Computed values

| Crystal | System | Method | Remark | lg(kf/s⁻¹) at 200 °C, site-normalised, unit coverages | lg(kf/s⁻¹) at 300 °C, site-normalised, unit coverages | lg(kf/s⁻¹) at 400 °C, site-normalised, unit coverages | log10 of the reverse rate coefficient in s⁻¹ per surface site at 300 °C, for unit coverages of the reacting species |
|---|---|---|---|---|---|---|---|
| the reaction Ir(acac)* + H* → Ir* + Hacac* on Al/Ir-terminated IrAl(110) | Hacac: acetylacetone (enol), acac: acetylacetonate | harmonic transition-state theory on r2SCAN+rVV10//rev-vdW-DF2 | the same calculation in rev-vdW-DF2 missed its lab check on barriers | -8.0 | -4.3 | -1.8 | 5.5 |